DFT results

1. a-InGaO (In:Ga = 1:1), In atom (bonded to 6 O; 3.82 Å from the defect) at interstitial H (charge -1; as a hydroxyl; nearest metals Ga at 2.4 Å, Ga at 2.4 Å, Ga at 2.6 Å, In at 2.9 Å and In at 3.1 Å): DFT-r2SCAN (remark: such values missed their lab check, which had only other elements; a learned potential made the glass; it may ionize in a larger cell; metals trap two of the electrons, and in HSE06 such forms are almost never as stable as charge +1; includes a lasting rearrangement of the glass) ¹¹⁵In NQCC (C_Q) -355 MHz, η_Q 0.41